Simulation summary

- vacancy-compensated HfO₂:La (space group Pca21, 6.25 at.% La on a cation basis, 1.56% of O sites empty, dopants filling neighboring cation planes ⊥ c in turn), stress-free, Hf30La2O63 cell: HSE06 on r2SCAN+rVV10 geometries (remark: not checked against measurements) calculated energy band gap (counting any defect levels) 4.76 eV
- fluorine adatom on the (111) surface of molybdenum: rev-vdW-DF2 (remark: this method missed its lab check on binding energies) ΔG of adsorption at 200 °C and a pressure of 10 Pa, harmonic adsorbate model -4.39 eV, ΔG of adsorption at 300 °C and a pressure of 10 Pa, harmonic adsorbate model -4.19 eV, ΔG of adsorption at 400 °C and a pressure of 10 Pa, harmonic adsorbate model -3.99 eV